{"formula": "pre-reactive complex of the abstraction MoOCl3 + SiH3 → MoOCl2 + SiH3Cl in the gas phase", "case": "triplet", "xc": "r2SCAN-D4//ωB97X-D3(BJ)", "remark": "not checked against measurements", "enthalpy at 298 K relative to the separated reactants [kJ/mol]": -9.9}
{"formula": "single Fe atom on unsupported 1H-phase MoS2 monolayer with one substitutional O at an upper-face S site", "xc": "HSE06+rVV10 on r2SCAN+rVV10 geometries", "remark": "not checked against measurements", "barrier to pass through the sheet from where it lands (from above) [eV]": 3.00, "barrier to pass through the sheet from where it lands (from below) [eV]": 2.80}
{"formula": "freestanding Hf0.5Zr0.5O2 membrane with (-111) faces and 5 cation layers, derived from the monoclinic P21/c polymorph", "case": "Hf and Zr in alternate planes, with 2 × (O replaced by NH) on each face per 44 Å² cell", "xc": "r2SCAN+rVV10", "remark": "not checked against measurements", "mean bond length of N bound to 4 cations (at the surface) [Å]": 2.13, "mean Bader charge of N bound to 4 cations (at the surface) [e]": -1.69, "mean bond length of NH2 bound to 2 cations (at the surface) [Å]": 2.29, "mean Bader charge of NH2 bound to 2 cations (at the surface) [e]": -0.62, "mean bond length of O bound to 3 cations (at the surface) [Å]": 2.15, "mean Bader charge of O bound to 3 cations (at the surface) [e]": -1.34}
{"formula": "amorphous InGaZnO4 (cooled at 3 K/ps)", "case": "Ga atom (with a share of the trapped electrons; neighbours O at 1.84, 1.89 and 1.90 Å; nearest metal In at 2.60 Å; 2.03 Å from the defect) at an O vacancy holding one H (charge -1; as H on metal; the missing O was bonded to 1 Ga and 3 Zn; nearest metals Zn at 2.0 Å, Ga at 2.0 Å, In at 2.1 Å, Zn at 2.8 Å and Ga at 2.9 Å)", "xc": "LAK on r2SCAN geometries", "remark": "such values missed their lab check; a learned potential made the glass; metals trap two of the electrons, and in HSE06 such forms are almost never as stable as charge +1", "quadrupole coupling C_Q of ⁷¹Ga [MHz]": -17.3, "field-gradient asymmetry η": 0.36}
{"formula": "hydroxylated monoclinic HfO2(-111) surface (2.3 terminal OH/nm², 2.3 bridging OH/nm²)", "case": "surface O atom (bonded to H and 2 Hf; 0.3 Å below the adsorbate-free surface's top heavy atom) beside the adsorbed product of the step O-H* + Hf(OtBu)4 → O-Hf(OtBu)3* + tBuOH, coverage 0.76 per nm²", "xc": "HSE06 ΔSCF on r2SCAN+rVV10 geometries", "remark": "its lab check passed, but had no case like this; the product may have lower forms", "core-level O 1s binding energy (from the vacuum level of the adsorbate-free surface, calibrated to one measured line) [eV]": 536.24, "core-level O 1s binding-energy shift (relative to the substrate's own line) [eV]": 1.05}
{"formula": "vacancy of Li at the 180° domain wall on (11-20) in R3c LiTaO3", "case": "the Y wall, charge -1, defect at (0.25, 0.25, 0.25) of the non-polar parent's rhombohedral cell, one defect per 81 Å² of wall", "xc": "HSE06 on r2SCAN+rVV10 geometries", "remark": "not checked against measurements", "barrier for the same area of wall without the defect [eV]": 0.099}
{"formula": "amorphous In-Ga-Zn-O (In:Ga:Zn = 1:1:2)", "case": "Zn atom (bonded to 5 O; 3.94 Å from the defect) at interstitial H (charge -1; as a hydroxyl; nearest metals Ga at 2.3 Å, Zn at 2.4 Å, Zn at 2.5 Å, Ga at 2.6 Å and In at 2.8 Å)", "xc": "LAK on r2SCAN geometries", "remark": "such values missed their lab check; a learned potential made the glass; metals trap two of the electrons, and in HSE06 such forms are almost never as stable as charge +1; includes a lasting rearrangement of the glass", "quadrupole coupling C_Q of ⁶⁷Zn [MHz]": 18.3}
{"formula": "dissociation of adsorbed AlH2(N(CH3)3) into adsorbed AlH2 and adsorbed N(CH3)3 on Co(0001)", "xc": "RPBE//rev-vdW-DF2", "remark": "only an estimate, as no saddle converged; a reactant or product has no intact minimum; further bonds break past the saddle", "activation barrier from the adsorbed reactant [eV]": 1.74}